First-principles data

| Crystal | Space group | Method | Shortest Cs–neighbor distance in the first coordination shell [Å] | Largest Cs–ligand distance in the first coordination shell [Å] |
|---|---|---|---|---|
| Cs2H2Te | C2/c, no. 15 | HSE06 hybrid DFT | 3.660 | 4.602 |
| RhNiCs2S4 | P2/c, no. 13 | r2SCAN meta-GGA | 3.327 | 3.743 |
| ordered Cs0.5Rb0.25K0.25CdSb | C2/m, no. 12 | r2SCAN meta-GGA | 4.065 | 4.127 |